DFT results

r2SCAN gives monoclinic silver chromium niobium sulfide (Ag2Cr3NbS8) [No. 10] a mean Bader charge (Ag) of 0.53 e, a mean Bader charge (Cr) of 1.40 e, a mean Bader charge (Nb) of 2.08 e and a mean Bader charge (S) of -0.92 e.
r2SCAN gives monoclinic intermetallic HfCu2Au8 [No. 12] a theoretical band gap of 0.00 eV.
r2SCAN predicts that AgAu6Sb [Fmmm] has a theoretical band gap with spin-orbit coupling of 0.00 eV.
r2SCAN predicts that cubic intermetallic Tm4RhIn [No. 216] has an interband ε2 (0.5 eV) of 95, an interband ε2 (0.75 eV) of 44, an interband ε2 (1 eV) of 35, an interband ε2 (1.25 eV) of 33, an interband ε2 (1.5 eV) of 27 and an interband ε2 (2 eV) of 14.
HSE06 gives hexagonal scandium tantalum sulfide (ScTa4S8) [No. 194] a theoretical band gap of 0.00 eV.
r2SCAN shifted to the HSE06 gap predicts that trigonal cesium sodium osmium oxide (CsNaOs2O8) [No. 164] has a refractive index at long wavelengths of 1.81, an electronic permittivity of 3.27, a refractive index at 589 nm of 1.69, a birefringence at long wavelengths of 0.023, a birefringence at 589 nm of 0.306 and an onset of direct absorption at 1 per μm of 1.55 eV.
r2SCAN shifted to the HSE06 gap predicts that orthorhombic cesium potassium cadmium fluoride (Cs2KCdF5) [No. 71] has an onset of direct absorption at 1 per μm of 7.10 eV, a theoretical onset above band gap of 1.00 eV, an onset of direct absorption at 10 per μm of 7.71 eV, a direct absorption at 589 nm of 0.00 per μm and an efficiency of an ideal solar cell 0.5 μm thick by direct absorption of 0.0 %.
r2SCAN+rVV10 shifted to the HSE06 gap predicts that rhombohedral indium iridium selenide (InIrSe3) [No. 148] has a refractive index at 589 nm (across c) of 3.66 and a refractive index at 589 nm (along c) of 2.20.